Crystal; Space group; Method; Result
monoclinic Bi2NiZrO6; P21/c, no. 14; DFT-HSE06; "theoretical least direct gap 3.86 eV; theoretical band gap with spin-orbit coupling 3.28 eV"
monoclinic EuThGe2O7; C2, no. 5; DFT-HSE06; theoretical least direct gap 1.58 eV
triclinic C32H22F10N2O6; P-1, no. 2; DFT-HSE06; "theoretical least direct gap 3.57 eV; theoretical band gap with spin-orbit coupling 3.54 eV"
IrSbXeF12; Cc; DFT-HSE06; theoretical least direct gap 2.28 eV
orthorhombic K2HBr; Pnma, no. 62; DFT-HSE06; "theoretical least direct gap 4.94 eV; theoretical band gap with spin-orbit coupling 4.69 eV"
monoclinic BaCeCl5; C2/c, no. 15; DFT-HSE06; theoretical least direct gap 4.61 eV
monoclinic Ba2PuTaO6; C2/m, no. 12; DFT-HSE06; theoretical least direct gap 2.59 eV
triclinic C12H12CuN2O2S; P-1, no. 2; DFT-HSE06; theoretical least direct gap 3.28 eV
monoclinic Rb2NaMnO4; P21/m, no. 11; DFT-HSE06; theoretical least direct gap 3.67 eV
tetragonal Ca2TiO4; I4/mmm, no. 139; GW (G0W0 from r2SCAN); "theoretical least direct gap 4.39 eV; quasiparticle weight at valence top 0.74; quasiparticle weight at conduction bottom 0.76"
triclinic C16H18ClNO; P-1, no. 2; DFT-HSE06; "theoretical least direct gap 3.92 eV; theoretical band gap with spin-orbit coupling 3.92 eV"
RbIn3Cr2O8(OH)6; R-3m; DFT-HSE06; "theoretical least direct gap 4.11 eV; theoretical band gap with spin-orbit coupling 4.08 eV"